First-principles data

Compound; Space group; System; measured; Functional; Remark; Surface energy [J/m2]
CoNi(10-10) surface; R-3m, #166; 4.2 Å slab; -; SevenNet-0 (machine-learned potential); -; 2.25
Ru3Ga(0001) surface; P6_3/mmc, #194; 4.3 Å slab; -; PET-OMAD-S (machine-learned potential); -; 1.94
LaCuNCl(11-20) surface; R3m, #160; 8.0 Å slab; -; DFT-PBEsol; doubtful: it includes the strain energy of another functional's geometry; 0.58
B2 AuZn; Pm-3m; (110) surface, 11.2 Å film; -; DFT-PBEsol; doubtful: it includes the strain energy of another functional's geometry; 1.07
B20 NiSi; P213; (001) surface, 8.9 Å film; -; DFT-PBEsol; -; 1.07
PtVSi(10-10) surface; P6_3/mmc, #194; 7.3 Å slab; -; DFT-PBEsol; -; 1.84
NaCrSe2(11-20) surface; R-3m, #166; 7.3 Å slab; -; DFT-PBE; doubtful: it includes the strain energy of another functional's geometry; 0.66
ZrGe2; Cmcm; (010) surface, 14.9 Å film; -; DFT-PBEsol; -; 1.46
Lu2Pd2In(100) surface; P4/mbm, #127; 7.5 Å slab; -; DFT-PBE; -; 1.29
Fe2CoAu(110) surface; Pmmm, #47; 6.5 Å slab; -; PET-OMat-S (machine-learned potential); -; 1.53
4H-Ag(0001) surface; P6_3/mmc, #194; 11.7 Å slab; Ag (Fm-3m): mean surface energy 1.14 J/m² (crystal-vapor); EAM (force field); -; 0.62
L10 PdPt; P4/mmm; (101) surface, 9.0 Å film; -; r²SCAN+D3(BJ)-ATM; -; 1.87
ZrSi2-type HfSi2(001) surface; -; 3.6 Å slab; -; DFT-PBEsol; -; 1.84
PdAu2(001) surface; I4/mmm, #139; 18.1 Å slab; -; DFT (r2SCAN); -; 1.17
high-pressure rhombohedral KO3Cl(11-20) surface; -; 14.3 Å slab; -; DFT-PBEsol; -; 0.13
RuRhAl2(110) surface; P4/mmm, #123; 10.5 Å slab; -; BLYP; doubtful: it includes the strain energy of another functional's geometry; 1.48
CoFe(110) surface; Pm-3m, #221; 11.6 Å slab; -; DFT-PBEsol; doubtful: the cells may differ in a second way, such as a distortion that only some of them made, so their differences needn't come from the stated change; 1.50
L12 LaSn3; Pm-3m; (111) surface, 5.6 Å film; -; DFT-PBE; -; 0.55
Ta2O5(010) surface; Cmmm, #65; 13.0 Å slab; -; DFT-PBE; doubtful: it includes the strain energy of another functional's geometry; 0.60
ordered TiSe0.5S0.5(100) surface; Imm2, #44; 6.7 Å slab; -; DFT-PBE; -; 1.31
δ′-Ti2N(001) surface; -; 6.6 Å slab; -; DFT-PBE; -; 1.92
In2GaAl2As5(11-20) surface; R3m, #160; 8.3 Å slab; -; AM05; doubtful: it includes the strain energy of another functional's geometry; 0.58
Hg3Zn2SeTe4; Cm; (010) surface, 9.0 Å film; -; DFT (r2SCAN); doubtful: it includes the strain energy of another functional's geometry; 0.19
KSbO3; R-3; (10-11) surface, 4.5 Å film; -; r²SCAN+D3(BJ); doubtful: it includes the strain energy of another functional's geometry; 0.76
HfVGe; I4/mmm; (001) surface, 7.2 Å film; -; DFT-PBE; -; 1.81
TiW5(010) surface; Cmmm, #65; 6.7 Å slab; -; DFT-PBE; -; 3.28
bct In(001) surface; -; 9.0 Å slab; In (I4/mmm): mean surface energy 0.674 J/m² (high temperature, near melting point); DFT-PBEsol; -; 0.49
ordered PdGe0.5Si0.5(010) surface; Pmc2_1, #26; 6.3 Å slab; -; DFT-PBE; -; 1.35
PbSnSSe(11-20) surface; R3m, #160; 6.3 Å slab; -; PET-MAD-S 1.6 (machine-learned potential); -; 0.45
PbSn3O8(010) surface; Cmmm, #65; 10.4 Å slab; -; revPBE+D3(BJ); doubtful: it includes the strain energy of another functional's geometry; 1.28
In2GaAlN4(11-20) surface; R3m, #160; 8.3 Å slab; -; SCAN; doubtful: it includes the strain energy of another functional's geometry; 1.50
FeAs2(010) surface; Pnnm, #58; 14.7 Å slab; -; rSCAN; doubtful: it includes the strain energy of another functional's geometry; 1.40